vapor-phase conversion of RhCl(PF3) into Rh(C2H5)ClI(PF3) via CH3CH2I oxidative addition by ωB97X-D3(BJ) -> r_C–I (broken bond, product geometry) 3.39 angstrom, MBO of the broken C–I bond in the product 0.00, distance between the newly bonded Rh and C atoms in the product 1.99 angstrom, Rh-C Mayer BO (bond formed, product) 1.02, distance between the newly bonded Rh and I atoms in the product 2.58 angstrom, Rh-I Mayer BO (bond formed, product) 0.96
gas-phase adduct of W(CO)$_5$ with CH$_3$CH$_2$I preceding oxidative addition to form W(C$_2$H$_5$)I(CO)$_5$, in the singlet electronic state by ωB97X-D3(BJ) -> r(C–I) of the scissile bond 2.13 angstrom, Mayer bond order of the reaction's scissile C–I bond 0.99, r_W–C (bond formed during the reaction) 3.91 angstrom, W-C Mayer bond order (bond formed by the reaction) 0.00, r_W–I (bond formed during the reaction) 2.79 angstrom, W-I Mayer bond order (bond formed by the reaction) 0.49
the transition state of the gas-phase oxidative addition Ir(acac)(CO) + CH3CH2I → Ir(C2H5)(acac)I(CO), singlet path; acac: acetylacetonate by ωB97X-D3(BJ) -> d(C–I) of the breaking bond 2.39 angstrom, MBO of the breaking C–I bond 0.73, distance between the Ir and C atoms of the bond being made 2.60 angstrom, Mayer bond order (MBO) of the Ir–C bond being formed 0.30, distance between the Ir and I atoms of the bond being made 2.58 angstrom, Mayer bond order (MBO) of the Ir–I bond being formed 0.69
gas-phase oxidative addition MoCp(CO)(NO) + CH3CH2I → Mo(C2H5)CpI(CO)(NO) by ωB97X-D3(BJ) -> r_C–I (broken bond, product geometry) 4.74 angstrom, MBO of the broken C–I bond in the product 0.00, distance between the newly bonded Mo and C atoms in the product 2.25 angstrom, Mo-C Mayer BO (bond formed, product) 0.97, distance between the newly bonded Mo and I atoms in the product 2.76 angstrom, Mo-I Mayer BO (bond formed, product) 1.01